Calculated properties

GaCu₂ScO₄ in #164, external pressure of 6 GPa by GW (G0W0 from PBE) -> calculated band gap 2.41 eV
BaZnOSe in Pm by r²SCAN -> calculated band gap 1.34 eV
BiTeI, freestanding sheet by HSE -> calculated band gap 2.14 eV
MoW₂NbSe₈ in #25, under biaxial strain of -0.75% in the (010) plane by PBE+D3(BJ) -> calculated band gap 0.00 eV
AlNa₃CSe in #46 by HSE06@PBE -> calculated band gap 1.22 eV
In5PAs4 in I-4 by r²SCAN0 -> calculated band gap 1.44 eV
SrHfS3 in P3m1 by DFT-LDA -> calculated band gap 1.18 eV
Cd4S2SeTe in Cm, +1.5% uniaxial strain along [010] by HSE06@PBE -> calculated band gap 1.29 eV